DFT results

According to hybrid DFT (HSE06), the Hf_Ca defect in CaWO4 (C2/c) (1/4 substitution) has a calculated maximum gap around the Fermi energy of 2.938 eV, a calculated E_LUMO − E_HOMO of 0.444 eV, a net spin magnetization integrated over the cell of 2 Bohr magnetons and a maximum local spin moment of 0.794 Bohr magnetons.
At the rSCAN level, Cs substituting for Ba in Li2BaCaP2 (P-3m1) (1 in 4) (remark: doubtful: it includes the strain energy of another functional's geometry) shows an energy of substitution of 2.74 eV.
At the MACE-MPA-0 (machine-learned potential) level, CdHgZn6TeSe7 (Cm) shows a K0 of 50 GPa.
According to DFT (r2SCAN), PdAuCuSn2 (P3m1) has a mean atomic volume of 18.9 Å^3/atom.
According to DFT (r2SCAN), the Ag_Zn defect in ZnReF6 (R-3) (1/4 substitution) (remark: doubtful) has an energy of substitution of 3.25 eV.
At the DFT (PBEsol) level, CaLa3Y4C16 (I4mm) shows a heat of formation of -0.14 eV atom⁻¹.
At the DFT (r2SCAN) level, the K_Sr defect in Sr2CoPdN (P4/mmm) (1/12 substitution) shows an electronic density of states near the Fermi level (within about 0.4 eV) of 0.413 states/eV per atom.
At the BEEF-vdW level, the v_Hf× defect (site 1 of 3) in Hf5Ru4Zn (P4/mmm) (periodic cell with 40 atoms) shows an electronic density of states near the Fermi level (within about 0.4 eV) of 0.367 states/eV per atom.
At the DFT (LDA) level, Ti2Pt2Pd (P4/mbm) shows an electronic density of states near the Fermi level (within about 0.2 eV) of 0.729 states/eV per atom.
At the vdW-DF-cx level, the Zr_Sn× defect (site 2 of 2) in Hf2ZrSn2S10 (Cm) (30-site supercell, all Δμ = 0 relative to the elemental phases) (remark: doubtful: it includes the strain energy of another functional's geometry) shows a ΔEf of -3.89 eV.
At the HISS level, As substituting for Si in CaAl2Si2 (P63/mmc) (1 in 12) shows an electronic density of states near the Fermi level (within about 0.4 eV) of 0.111 states/eV per atom.
According to LDA (VWN), the C_N defect (next to 3 Nb and 3 Ta) in TaNbVN3 (P3m1) (16.7% C substitution) has an electronic density of states near the Fermi level (within about 0.4 eV) of 0.337 states/eV per atom.
At the hybrid DFT (HSE06) level, a (010) slab of Hf3Pd2NiGaAl2 (film thickness ca. 12 Å, Miller–Bravais indices {10-10} in the hexagonal parent, Pt substitution at the outermost Pd positions) shows a work function Φ of 4.25 eV.
At the SevenNet-0 (machine-learned potential) level, Zr2TaGe2 (P4/mbm) shows a heat of formation of -0.68 eV atom⁻¹.
At the DFT (PBEsol) level, the (010) face of CaO2 (C2/c) (thickness t = 8.9 Å) shows an E_vac − E_VBM of 3.49 eV.
At the hybrid DFT (HSE06) level, the v_Sb× defect (site 1 of 7) in In6GaSb7 (P1) (28-site supercell, all Δμ = 0 relative to the elemental phases) (remark: doubtful: it includes the strain energy of another functional's geometry) shows a ΔEf of 2.84 eV.
At the DFT (PBEsol) level, the Ti_Hf defect in HfPd3 (Pm-3m) (1/8 substitution) (remark: doubtful) shows a spin polarization near EF of 22.71 %, a net spin magnetization integrated over the cell of 0.727 Bohr magnetons and a maximum local spin moment of 0.514 Bohr magnetons.
At the DFT (r2SCAN) level, the (110) face of RhPdNiAl (F-43m) (thickness t = 6.3 Å) shows a magnetic moment per atom of 0.31 μB/atom.
According to rev-vdW-DF2, a sheet of Ca2SCl2 (R-3m) (2 layers) has a conduction band minimum below the vacuum level of 3.58 eV.
At the DFT (r2SCAN) level, ScCr2AlO6 (R3) shows a maximum local spin moment of 2.592 Bohr magnetons.
According to DFT (r2SCAN), ScTa2Ga4 (I4/mmm) has a heat of formation of -0.42 eV atom⁻¹.
According to DFT (PBEsol), chalcopyrite CdSnSb2 has a mass density of 5.748 g/cm³, a ⟨dNN⟩ of 2.806 Å, a lattice parameter a of 6.519 Å, a c-axis length of 12.90 Å and a mean separation ⟨d⟩ between cadmium and its 4 closest neighbors of 2.798 Å.
At the SevenNet-0 (machine-learned potential) level, Hf2CrSi2 (P4/mbm) (remark: doubtful: the cell is unstable against strain in DFT) shows a Voigt–Reuss–Hill shear modulus of 55.40 GPa, a VRH Young's modulus of 148.7 GPa, a C11 of 210.7 GPa, a C12 of 122.7 GPa, a C13 of 133.5 GPa and a C33 of 213.4 GPa.
According to hybrid DFT (HSE06), the (100) surface of FeCuAl (P4/nmm) (5.8 Å film) has an electronic density of states near the Fermi level (within about 0.2 eV) of 0.218 states/eV per atom, a spin polarization near EF of 0.72 % and a maximum local spin moment of 3.092 Bohr magnetons.